DFT results

formula, symmetry, case, functional, remark, result
ScU₃Re₈, P3m1, -, LDA, doubtful: it includes the strain energy of another functional's geometry, enthalpy of formation 0.06 eV atom⁻¹
Ga₆N₃P₂As, Pm, "neutral missing N atom (v_N) (site 2 of 3), supercell size: 24 atoms", HSE06, -, average DOS within approximately ±0.4 eV of the Fermi level 0.082 states/eV per atom
MgCoNi₂N, P4/mmm, -, r2SCAN, -, unit-cell parameter a 3.813 angstrom; c-axis length 3.727 angstrom; mass per unit volume 6.579 g/cm³; mean NN distance 2.041 angstrom; mean interatomic distance between cobalt and its 2 nearest neighbouring atoms 1.863 angstrom
Pb₄AsI₅, P1̄, "neutral As self-interstitial (Asᵢ), vs. pure elements, 30 atoms/cell", r²SCAN+rVV10, doubtful, formation enthalpy 1.37 eV
Ba₂ZnIn, I4/mmm, -, optB88-vdW, -, average DOS within approximately ±0.4 eV of the Fermi level 0.725 states/eV per atom
ordered Sb₂Se₁.₅Te₁.₅, -, "Sn replacing Sb (Sn_Sb) (site 1 of 4) in a sheet, 25% Sn doping", PBEsol, doubtful, workfunction 4.97 eV
HfNb₂Mo, P4/mmm, "Pb replacing Nb (Pb_Nb), on 1 of 16 sublattice sites", r2SCAN, -, unit-cell parameter a 3.265 angstrom; c-axis length 6.938 angstrom; average bond length at the dopant site (13 nearest neighbors) 3.074 angstrom; change in average atomic volume 0.853 %
Zr₂FeIn, P4/mmm, "(110) facet, 11.1 Å thin film", r2SCAN, doubtful, workfunction 4.09 eV
Pt₂Ag₃, R3̄m, "(101̄1) facet, 4.8 Å thin film", HSE12s, doubtful, workfunction 4.92 eV
SrAuAs, P6₃/mmc, "neutral missing Sr atom (v_Sr), vs. pure elements, 24 atoms/cell", PET-OMat-S+D3(BJ) (machine-learned potential), -, formation enthalpy 3.94 eV
Pb5Cd2Se2Te5, Cm, "As substituting for Te (site 4 of 5), 1 in 15", HSE06, "doubtful: a missing or small moment may come from starting with too little spin, or none", theoretical energy of the lowest unoccupied state relative to the highest occupied state 0.000 eV
Ca₃PtAl₃Sn₂, P6̄2m, "(101̄0) facet, 18.8 Å thin film", r²SCAN+SOC, doubtful: it includes the strain energy of another functional's geometry, E_surf 0.92 J m⁻²
MgPb₂S₃, P3̄m1, -, HSE06, -, enthalpy of formation -0.85 eV atom⁻¹
ordered Ga₀.₂₅Al₀.₇₅N, P2₁, "In replacing Ga (In_Ga), on 1 of 4 sublattice sites", PBEsol, -, ΔE_sub 1.54 eV
LaYRu₂Pb₂Si₂, P1̄, -, r²SCAN+rVV10, -, average DOS within approximately ±0.4 eV of the Fermi level 0.392 states/eV per atom; ΔE_mix vs. P21/m LaRuPbSi and P21/m YRuPbSi 8.141 meV/atom
TiRu₄Ge₃, I4/mmm, -, MACE-MPA-0 (machine-learned potential), -, enthalpy of formation -0.46 eV atom⁻¹
La₆AsP₂Se₃, C2/m, "neutral As self-interstitial (Asᵢ), supercell size: 36 atoms", LDA, -, average DOS within approximately ±0.4 eV of the Fermi level 0.342 states/eV per atom
Hg3Zn2Te5, Imm2, "(010) surface, 11.2 Å film", PET-OMat-S (machine-learned potential), -, E_surf 0.11 J m⁻²
Y₃IrPtAgIn₃, P3, -, PBEsol, -, average DOS within approximately ±0.4 eV of the Fermi level 0.561 states/eV per atom
W₂PtPd₃, -, "(110) film, ≈9-Å-thick layer with the outermost Pd substituted by Cu, indices in the ordered crystal's lattice basis", PBEsol, -, mean NN distance 2.592 angstrom; height difference Δz between the highest and lowest atoms 6.708 angstrom; nearest-neighbour distance from a substitution site to the rest of the slab 2.630 angstrom
ordered Ga₀.₄Al₀.₆As, Cm, "neutral missing As atom (v_As) (site 1 of 5), supercell size: 30 atoms", TM, doubtful, total magnetic moment per cell 0.323 Bohr magnetons; maximum atom-resolved spin moment 0.046 Bohr magnetons
CaZr₄Zn₅, P4/mmm, "(110) facet, 9.5 Å thin film", r2SCAN, -, E_surf 1.47 J m⁻²
Hf5Zr2N2, C2/m, -, r²SCAN-L, -, average DOS within approximately ±0.2 eV of the Fermi level 0.886 states/eV per atom
MnBiO₄, Cmmm, "Mg replacing Mn (Mg_Mn), on 1 of 4 sublattice sites", PBEsol+DMFT, -, largest screened d-shell local moment in the paramagnetic phase 4.354 Bohr magnetons; maximum instantaneous local moment of a d shell 4.431 Bohr magnetons
6R-tantalum diselenide, -, "Hf replacing Ta (Hf_Ta) (site 2 of 2), 25% Hf doping", rVV10, -, average DOS within approximately ±0.4 eV of the Fermi level 0.532 states/eV per atom
Ti₃Pd₄Al, Pmma, "neutral missing Ti atom (v_Ti) (site 3 of 3), supercell size: 32 atoms", HSE06, -, average DOS within approximately ±0.4 eV of the Fermi level 0.421 states/eV per atom; degree of spin polarisation around EF 23.73 %; total magnetic moment per cell 9.916 Bohr magnetons; maximum atom-resolved spin moment 1.094 Bohr magnetons
MnAu₉Ag₂, P4/mmm, -, PBEsol, not the ground state, average DOS within approximately ±0.4 eV of the Fermi level 0.357 states/eV per atom; degree of spin polarisation around EF -19.93 %; maximum atom-resolved spin moment 4.166 Bohr magnetons
ErCoSi₂, Cmcm, "(001) facet, 3.9 Å thin film", PBEsol, -, mean NN distance 2.419 angstrom; extent of the slab's atomic coordinates along the surface normal 1.996 angstrom; minimum distance between any two atoms 2.249 angstrom
Mg3CuAl3Ge2, P-62m, "(10-10) surface, 17.4 Å film", PBEsol, -, average DOS within approximately ±0.2 eV of the Fermi level 0.255 states/eV per atom
PdRhSe₃, R3̄, "Sc replacing Rh (Sc_Rh), on 1 of 6 sublattice sites", WC, -, average DOS within approximately ±0.4 eV of the Fermi level 0.573 states/eV per atom
MgAg₃Ga₃, R3̄m, "(101̄1) facet, 12.6 Å thin film", PBEsol, -, theoretical electronic band gap 0.00 eV
Co₄InSe₈, F4̄3m, "Sn replacing In (Sn_In), on 1 of 4 sublattice sites", r²SCAN+SOC, doubtful: it includes the strain energy of another functional's geometry, ΔE_sub 0.38 eV